Computed values

Compound & System & Method & Remark & Mo 3d5/2 binding energy (referenced to the Fermi level, calibrated to one measured line) [eV] & Mo 3d5/2 relative binding energy (substrate line set to zero) [eV] \\
\hline
clean (110) surface of molybdenum & surface Mo atom (bonded to 10 Mo, and to S of the adsorbate; level with the adsorbate-free surface's top heavy atom) beside reacted SF4 (split into S (on Mo) and 4 × F (on Mo)), surface concentration Γ = 0.89 nm⁻² & PBEsol ΔSCF on r²SCAN+rVV10 geometries & its lab check passed, but had no case like this; other products may be lower & 227.74 & -0.15 \\